Compound  Symmetry  Functional  Result
K3Pr(PO4)2  P21/m  r2SCAN meta-GGA  P–O nearest-neighbor distance 1.52 Å; Pr–O nearest-neighbor distance 2.37 Å; K–O nearest-neighbor distance 2.68 Å
K₂VBr₄F₂  I4/mmm, no. 139  r2SCAN+U+rVV10  V–F nearest-neighbor distance 1.76 Å; V–Br nearest-neighbor distance 2.53 Å; K–Br nearest-neighbor distance 3.37 Å
Pd₃CuBe₂  P4/mmm, no. 123  r2SCAN meta-GGA  Pd–Be nearest-neighbor distance 2.38 Å; Pd–Cu nearest-neighbor distance 2.63 Å
PbInS₂Br  P2₁/m, no. 11  r2SCAN+rVV10  In–S nearest-neighbor distance 2.45 Å; In–Br nearest-neighbor distance 2.56 Å; Pb–S nearest-neighbor distance 2.77 Å
Rh₂TaAl  I4/mmm, no. 139  r2SCAN meta-GGA  Rh–Al nearest-neighbor distance 2.71 Å; Rh–Ta nearest-neighbor distance 2.71 Å
Sr₂CoIr₂  Immm, no. 71  r2SCAN meta-GGA  NN Ir–Ir separation 2.51 Å; Co–Ir nearest-neighbor distance 2.56 Å; Sr–Ir nearest-neighbor distance 3.16 Å
FeV2O6  C2/m  r2SCAN+U  V–O nearest-neighbor distance 1.66 Å; Fe–O nearest-neighbor distance 2.00 Å
Y₂RhGeSi  C2/m, no. 12  r2SCAN meta-GGA  Rh–Si nearest-neighbor distance 2.41 Å; Rh–Ge nearest-neighbor distance 2.69 Å; Y–Ge nearest-neighbor distance 2.89 Å; Y–Si nearest-neighbor distance 2.93 Å
Na₂Mg(SO₃)₂·2H₂O  P1̄, no. 2  r2SCAN+rVV10  H–O nearest-neighbor distance 0.99 Å; S–O nearest-neighbor distance 1.54 Å; Mg–O nearest-neighbor distance 2.06 Å; Na–O nearest-neighbor distance 2.34 Å
LiPb₂SbSe₄  Imma, no. 74  r2SCAN+rVV10  Li–Se nearest-neighbor distance 2.79 Å; Sb–Se nearest-neighbor distance 2.85 Å; Pb–Se nearest-neighbor distance 3.01 Å
Cu₈Au₄Ge  Pmm2, no. 25  r2SCAN meta-GGA  Cu–Ge nearest-neighbor distance 2.32 Å; Cu–Au nearest-neighbor distance 2.62 Å; NN Cu–Cu separation 2.62 Å
Y4Mg3Rh2  P2/m  r2SCAN meta-GGA  Y–Rh nearest-neighbor distance 2.70 Å; Mg–Rh nearest-neighbor distance 2.95 Å
Ca₂RhCu₃Ga₄  P4̄m2, no. 115  r2SCAN meta-GGA  Cu–Ga nearest-neighbor distance 2.45 Å; Rh–Ga nearest-neighbor distance 2.47 Å; Ca–Cu nearest-neighbor distance 3.07 Å
SrCuW₂O₈  P1̄, no. 2  r2SCAN meta-GGA  W–O nearest-neighbor distance 1.75 Å; Cu–O nearest-neighbor distance 1.89 Å; Sr–O nearest-neighbor distance 2.45 Å
In₃SBr₇  P3m1, no. 156  r2SCAN+rVV10  In–S nearest-neighbor distance 2.52 Å; In–Br nearest-neighbor distance 2.70 Å
CsK₂TlBr₄  P2/m, no. 10  r2SCAN+rVV10  K–Br nearest-neighbor distance 3.23 Å; Tl–Br nearest-neighbor distance 3.39 Å; Cs–Br nearest-neighbor distance 3.49 Å
CaMg(TeO₃)₂  C2/c, no. 15  r2SCAN meta-GGA  Te–O nearest-neighbor distance 1.85 Å; Mg–O nearest-neighbor distance 1.92 Å; Ca–O nearest-neighbor distance 2.22 Å
La₃Y₃ScSe₈  R3̄m, no. 166  r2SCAN+rVV10  Sc–Se nearest-neighbor distance 2.81 Å; Y–Se nearest-neighbor distance 2.86 Å; La–Se nearest-neighbor distance 3.01 Å
YHfGe  I4/mmm, no. 139  r2SCAN meta-GGA  Hf–Ge nearest-neighbor distance 2.88 Å; Y–Ge nearest-neighbor distance 3.05 Å
Gd₃SbO₃  C2/m, no. 12  r2SCAN meta-GGA  Gd–O nearest-neighbor distance 2.23 Å; Gd–Sb nearest-neighbor distance 3.20 Å
Rb₃SrZn₂F₉  P3̄m1, no. 164  r2SCAN meta-GGA  Zn–F nearest-neighbor distance 2.01 Å; Sr–F nearest-neighbor distance 2.35 Å; Rb–F nearest-neighbor distance 2.94 Å
NaSrAcCl₆  P4₂nm, no. 102  r2SCAN+rVV10  Na–Cl nearest-neighbor distance 2.80 Å; Sr–Cl nearest-neighbor distance 2.86 Å; Ac–Cl nearest-neighbor distance 2.88 Å
Ta3Nb4Sn  P4/mmm  r2SCAN meta-GGA  Ta–Nb nearest-neighbor distance 2.84 Å; Nb–Sn nearest-neighbor distance 2.93 Å
TaNb₅Mo₆  Immm, no. 71  r2SCAN meta-GGA  Nb–Mo nearest-neighbor distance 2.78 Å; Ta–Mo nearest-neighbor distance 2.79 Å
KCeMgBr₆  P3̄1c, no. 163  r2SCAN+U  Mg–Br nearest-neighbor distance 2.70 Å; Ce–Br nearest-neighbor distance 2.92 Å; K–Br nearest-neighbor distance 3.30 Å
Sb₂XeF₁₂  P2₁, no. 4  r2SCAN+rVV10  Sb–F nearest-neighbor distance 1.86 Å; Xe–F nearest-neighbor distance 1.90 Å
BSF  Amm2, no. 38  r2SCAN+rVV10  B–F nearest-neighbor distance 1.31 Å; B–S nearest-neighbor distance 1.82 Å
La₂Pd₄Zn₃  Cmce, no. 64  r2SCAN meta-GGA  Pd–Zn nearest-neighbor distance 2.57 Å; La–Pd nearest-neighbor distance 2.95 Å
Ag₂ZrF₈  P3̄m1, no. 164  r2SCAN meta-GGA  Zr–F nearest-neighbor distance 2.01 Å; Ag–F nearest-neighbor distance 2.07 Å
Ba₂HOAt  C2/m, no. 12  r2SCAN+rVV10  Ba–O nearest-neighbor distance 2.52 Å; Ba–H nearest-neighbor distance 2.57 Å; Ba–At nearest-neighbor distance 3.74 Å
Pd12Au3Zn  P4/mmm  r2SCAN meta-GGA  NN Pd–Pd separation 2.71 Å; Pd–Zn nearest-neighbor distance 2.71 Å; Pd–Au nearest-neighbor distance 2.79 Å
SmGdV₂O₈  I4̄m2, no. 119  r2SCAN meta-GGA  V–O nearest-neighbor distance 1.71 Å; Gd–O nearest-neighbor distance 2.36 Å; Sm–O nearest-neighbor distance 2.36 Å